Computed values

Calculations on wz-Al₀.₇₅Sc₀.₂₅N with a cation-site Gd concentration of 12.5% (no applied stress, one SQS realization with cell contents Al₃₀Sc₁₂Gd₆N₄₈, uniformly poled (one domain)) with r2SCAN meta-GGA (remark: the same calculation in r2SCAN+rVV10 missed its lab check) yield a piezoelectric constant d33 of 20.4 pm/V, a piezoelectric constant d31 of -7.9 pm/V, a piezoelectric constant d15 of -3.1 pm/V and a piezoelectric constant d33,f of a clamped film (along c) of 11.24 pm/V. With r2SCAN meta-GGA, we obtain for wurtzite-structure AlN containing 12.5 at.% magnesium and 12.5 at.% zirconium relative to total cations (no applied stress, one SQS realization with cell contents Al₃₆Mg₆Zr₆N₄₈, uniformly poled (one domain)) (remark: the same calculation in r2SCAN+rVV10 missed its lab check) a piezoelectric constant d33 of 14.4 pm/V, a piezoelectric constant d31 of -5.2 pm/V, a piezoelectric constant d15 of -2.5 pm/V and a piezoelectric constant d33,f of a clamped film (along c) of 9.49 pm/V. Calculations on polar orthorhombic (Pca21) HfO2 with La on 3.12% of the cation sites, Al on 3.12% of the cation sites and compensating vacancies on 1.56% of the O sites (stress-free, one quasi-random Hf30LaAlO63 cell, single domain, axis 1 the long one and 3 along the polarization as counted from fluorite) with DFT-LDA (remark: not checked against measurements) yield a piezoelectric constant d33 of -3.8 pm/V, a piezoelectric constant d31 of -1.2 pm/V, a piezoelectric constant d32 of -2.5 pm/V, a piezoelectric constant d15 of -2.0 pm/V, a piezoelectric constant d24 of 5.6 pm/V and a piezoelectric constant d33,f of a clamped film (along c) of -4.98 pm/V. Calculations on Pca2₁ ZrO₂ with 9.38% Ce on the cation sites (stress-free, one Zr₂₉Ce₃O₆₄ SQS, monodomain, 1 = long axis, 3 = polarization direction with fluorite as the nonpolar reference) with DFT (PBEsol) (remark: not checked against measurements) yield a piezoelectric constant d33 of -3.2 pm/V, a piezoelectric constant d31 of -1.7 pm/V, a piezoelectric constant d32 of -2.8 pm/V, a piezoelectric constant d15 of -2.4 pm/V, a piezoelectric constant d24 of 10.4 pm/V and a piezoelectric constant d33,f of a clamped film (along c) of -4.75 pm/V.